{"formula": "H/Si(100)-(2×1) (1 H per dimer atom) + HF (3.4 nm⁻²)", "case": "recoil ejection of F from the surface, primary knock-on atom F in the topmost position, 1 F–Si bond to the slab, directed along the normal toward vacuum, 1.18 nm² cell, 0 K", "xc": "DFT-r2SCAN", "F–Si bond length to the surface before the recoil [angstrom]": 1.59, "q(F) of the kicked atom (Bader partitioning, before recoil) [e]": -0.83}